Zn8P12ON24 (space group P-43m) / r²SCAN / self-trapping energy for holes: 1.06 eV / position of the hole polaron level relative to the valence band edge: 2.25 eV
Hf$_4$SbTe (space group P4/nmm) / r²SCAN / heat of formation: -0.44 eV per atom
FePtAl (space group P63/mmc) / r²SCAN / cell volume per atom: 14.1 Å^3/atom
Sc$_3$B$_4$Br (space group P$\bar{6}$m2) / r²SCAN / G: 124 GPa / Young's modulus E: 284 GPa
Cs$_{10}$Si$_4$Te$_3$ (space group P1) / r²SCAN / G: 4 GPa / Young's modulus E: 10 GPa
Mg3BiN (space group P63/mmc) / r²SCAN / calculated E$_{gap}$: 1.09 eV
CuAl$_3$Si$_2$O$_9$ (space group Cm) / rev-vdW-DF2 / heat of formation: -2.74 eV per atom
Cs$_2$LiMgAsTe (space group P2$_1$/m) / r2SCAN+rVV10 / heat of formation: -1.03 eV per atom
MgIr$_2$P$_2$ (space group I4/mmm) / r²SCAN / calculated E$_{gap}$: 0.00 eV
LaCuS2 (space group P21/c) / r²SCAN / r2SCAN electronic dielectric constant: 8.24
normal spinel Mg$_2$SnO$_4$ (space group Fd$\bar{3}$m) / G0W0 with spin-orbit coupling / calculated E$_{gap}$: 4.76 eV
galena (PbS) (space group Fm-3m), start: r²SCAN / G₀W₀@r2SCAN / minimum direct gap from r²SCAN-based G₀W₀: 0.92 eV / difference between the direct and fundamental band gaps (G0W0 from r2SCAN): 0.00 eV [expt.: smallest direct gap = 0.41 eV (rocksalt, 300 K)]
HfSnSe3 (space group Pnma) / r2SCAN+rVV10 / mass density: 6.60 g/cm3 / decomposition energy ΔE$_d$ (compound minus competing phases): 0 meV/atom / cohesive energy (E$_{coh}$): 4.77 eV per atom
Rb$_3$GdSc$_2$O$_6$ (space group C2/m) / r²SCAN / heat of formation: -2.89 eV per atom
Ba$_2$IrO$_3$ (space group Immm) / r²SCAN / Wulff shape elongation: 1.01 / flatness of the equilibrium crystal habit: 1.38 / largest {hkl} Wulff area fraction: 63 % / ⟨γ⟩_Wulff: 0.70 J/m2 / formation energy of a 5 nm nanoparticle: -2.017 eV per atom / sphericity of the Wulff shape: 0.88
MgCd$_2$Zn$_2$Se$_5$ (space group I$\bar{4}$m2) / r2SCAN+rVV10 / mass density: 5.06 g/cm3 / decomposition energy ΔE$_d$ (compound minus competing phases): 21 meV/atom / cohesive energy (E$_{coh}$): 3.03 eV per atom